crystal, symmetry, case, experiment, theory, remark, result
Ag2CuSnTe4, I-42m, "(100) surface, 12.2 Å film", -, GGA-PBEsol, -, nearest-neighbor distance averaged over all atoms 2.628 angstrom; film thickness measured between the outermost atomic centers 12.22 angstrom; shortest interatomic distance 2.528 angstrom
MoO₃-II, P2₁/m, -, MoO3 (Pnma): refractive index 2.3, HSE06+BSE, -, lowest direct exciton binding energy 0.582 eV; n_BSE(589 nm) 2.500
ordered Pb₂BiI₀.₇₅Br₀.₂₅, R3̄m, -, -, SOGGA11, -, average DOS within approximately ±0.4 eV of the Fermi level 0.075 states/eV per atom
Zr₁₅TaHg₁₆, I4/mmm, -, -, HSE06 hybrid DFT, -, average DOS within approximately ±0.4 eV of the Fermi level 0.746 states/eV per atom
ordered TiW₀.₅Mo₀.₅C₂ (112̄0), R3m, 4.6 Å thick film, -, HSE06 hybrid DFT, -, calculated electronic band gap 0.00 eV
TaFeGe, P63mc, -, -, PET-OMat-S (machine-learned potential), -, cell volume per atom 14.7 A^3/atom
YIrZn, P31m, "Cd substituting for Zn, 1 in 9", -, r²SCAN+SOC, -, average DOS within approximately ±0.4 eV of the Fermi level 0.460 states/eV per atom
Ra₂YMoO₆, Fm3̄m, -, -, GGA-PBEsol, -, softest optical mode frequency at q = 0 (negative if unstable) 85.20 1/cm
Pd₅CuSn₂, Pbam, "neutral vacancy on the Sn sublattice (V_{Sn}), 32-atom supercell", -, r2SCAN meta-GGA, -, average DOS within approximately ±0.4 eV of the Fermi level 0.265 states/eV per atom
Hf₃WO₈, P2, "neutral vacancy on the Hf sublattice (V_{Hf}) (site 1 of 3), relative to the pure elements, supercell of 24 atoms", -, DFT-LDA, doubtful: it includes the strain energy of another functional's geometry, formation enthalpy 4.46 eV
LaRuPbSi, P2₁/m, -, -, PBEsol+DMFT, -, calculated electronic band gap 0.00 eV
Ca₂LaZn₂Ga₂, R3̄m, -, -, MACE-MPA-0 (machine-learned potential), -, K0 20 GPa